First-principles data

[rMS-RPBEl] D022 NbPd3 (space group I4/mmm), Cr substituting for Pd (site 2 of 2), 1 in 27 (remark: doubtful: it includes the strain energy of another functional's geometry): substitution energy = 1.15 eV
[DFT-PBEsol] LiNbO3-type ZnSnO3 (space group R3c), Co substituting for Sn, 1 in 8 (remark: doubtful): substitution energy = 3.62 eV